First-principles data

We ran LAK on the (0 1 0) face of magnesium telluride in No. 59 (14.0-Å-thick slab) (remark: doubtful: it includes the strain energy of another functional's geometry) and found that its surface energy σ is 0.28 J/m². When the (001) surface of CaZnSn in Pnma (4.0 Å film) is calculated with AM05 (remark: doubtful: it includes the strain energy of another functional's geometry), the surface energy σ is 0.90 J/m². When the (1 1 0) face of ordered Sc0.5In0.25Al0.25N in No. 123 (8.9-Å-thick slab) is calculated with MACE-MPA-0+D3(BJ) (machine-learned potential), the surface energy σ is 1.36 J/m². When the (11-20) face of Sr6Rh2Ag in No. 162 (14.7-Å-thick slab) is calculated with SevenNet-0 (machine-learned potential), the surface energy σ is 0.35 J/m². When the (11-20) face of Ag3Cu2Al2 in No. 160 (4.2-Å-thick slab) is calculated with PET-MAD-S 1.6 (machine-learned potential), the surface energy σ is 1.26 J/m². We ran r2SCAN on the (0 1 0) face of ordered Ga0.5Al0.5As0.25Sb0.75 in No. 8 (6.4-Å-thick slab) and found that its surface energy σ is 0.66 J/m². When the (0001) face of CoCu4 in No. 166 (10.3-Å-thick slab) is calculated with MEAM (force field), the surface energy σ is 1.18 J/m². We ran r2SCAN on the (1 0 0) face of Fe3Al4 in No. 139 (5.9-Å-thick slab) (remark: doubtful: it includes the strain energy of another functional's geometry) and found that its surface energy σ is 2.14 J/m².